Computed values

Task: estimate the r²SCAN result for an O atom (bonded to 3 In and 1 Zn; 3.94 Å from the defect) at interstitial H (charge -1; as H on metal; nearest metals Ga at 1.6 Å, Zn at 2.3 Å, Zn at 2.5 Å, In at 3.1 Å and Ga at 3.1 Å) in a-InGaZnO4 obtained at a quenching rate of 270 K ps⁻¹ (remark: not checked against measurements; a learned potential made the glass; usually not the lowest form at this charge; without the cell's charged background, about 0.2 eV higher per unit of positive charge; with the core hole its sign may differ).
Answer: initial-state O 1s binding-energy shift (relative to its element's mean in the defect-free film) -0.07 eV and initial-state O 1s binding-energy shift (relative to the same atom without the defect) -0.25 eV